Calculated properties

CH3CH(CH3)CH3 adsorbed on Al/Cu-terminated θ-CuAl2(101) by rev-vdW-DF2 -> C–C bond length in the adsorbate 1.53 Å